Simulation summary

r²SCAN+rVV10 predicts that Al4Sb3As (I-42m) has an elongation of the equilibrium shape of 1.02, a flatness of the equilibrium shape of 1, a share of the equilibrium shape on its main form of face of 58 %, a mean surface energy of the equilibrium shape of 0.813 J/m², a formation energy of a 5 nm particle of -0.135 eV per atom and a sphericity of the equilibrium shape of 0.93.

r²SCAN+rVV10 gives HgBiSb (P3m1) a net moment of 0.00 μB/atom.

r²SCAN gives the (10-11) surface of ErLu2Fe9 (R-3m) a surface energy of 1.92 J/m2.

RPBE predicts that the (0001) surface of CaLa2C (P-3m1) has an adsorption energy of H by RPBE of -0.68 eV, an adsorption energy of NH by RPBE of -1.19 eV and an adsorption energy of H less that of NH by RPBE of 0.51 eV.